Simulation summary

- amorphous-phase InGaZnO4, O atom (bonded to 1 In, 1 Ga and 1 Zn; 3.54 Å from the defect) at an O vacancy (charge 0; the missing O was bonded to 2 Ga and 1 Zn; nearest metals Ga at 1.4 Å, Ga at 1.5 Å, Zn at 2.8 Å, In at 2.9 Å and In at 3.4 Å): HSE06 on r2SCAN geometries (remark: such values missed their lab check; a learned potential made the glass; includes a lasting rearrangement of the glass) NQCC C_Q for ¹⁷O 6.28 MHz